First-principles data

compound & case & functional & remark & result \\
\hline
BH3* → BH2* + H* on acac-precovered Ir(111) (1.9 acac/nm²) & 1.61 nm² cell, acac: acetylacetonate & r2SCAN+rVV10//rev-vdW-DF2 & the same calculation in rev-vdW-DF2 missed its lab check on clean surfaces' barriers; the saddle is mainly another motion than the bond's breaking; further bonds break past the saddle & Ea from the adsorbed reactant 0.09 eV; reverse activation barrier from the separately adsorbed products 0.09 eV \\
pristine Rh(111) & surface Rh atom (bonded to 9 Rh, and to Br of the adsorbate; level with the adsorbate-free surface's top heavy atom; one of 4 alike) beside intact adsorbed TiBr4, at a coverage of 1.01/nm² & r2SCAN ΔSCF on r2SCAN+rVV10 geometries & its lab check passed, but had no case like this; partly dissociated, with a bond stretched by over 18% & Rh 3d5/2 core-level binding energy relative to EF (calibrated against one experimental peak) 306.84 eV; ΔBE(Rh 3d5/2) vs. the substrate peak -0.38 eV; Rh 3d5/2 BE shift from the substrate line (initial-state part only) -0.45 eV; final-state contribution to the Rh 3d5/2 core-level shift relative to the substrate peak 0.07 eV \\
ZnO (P63mc) with Mn on 6.25% of the Zn sites (2.6×10²¹ cm⁻³) & periodic array of neutral dopants, at the undoped r2SCAN lattice, no spin-orbit coupling & LAK on r2SCAN geometries & not checked against measurements; the valence band edge is ill-defined & calculated centroid of the lowest majority-spin Mn-d-derived gap state relative to E_VBM 0.080 eV; calculated bottom of the lowest majority-spin Mn d level in the gap (above the valence band edge) 0.01 eV; calculated upper edge of the lowest majority-spin Mn d impurity band in the gap above the valence band edge 0.19 eV; occupation of the lowest Mn d gap level in the majority-spin channel 100 %; share on Mn of the lowest majority-spin Mn d level in the gap 70 % \\
a-InGaZnO (In:Ga:Zn = 1:4:1) & O atom (neighbours Zn at 1.91 Å (which has 4 O), In at 2.11 Å (5 O), In at 2.19 Å (6 O)), defect-free, melt-quenched sample 4, broadened by 1 eV, energy scale aligned to the experimental peak of ZnO & LAK with a full core hole on r2SCAN geometries & not checked against measurements; a learned potential made the glass & O K-edge absorption cross section at the 1st of 4 peaks 1.21 Mb; O K-edge absorption cross section at the 2nd of 4 peaks 0.65 Mb; O K-edge absorption cross section at the 3rd of 4 peaks 0.58 Mb; σ_abs at the 4th of 4 O K-edge maxima 0.42 Mb \\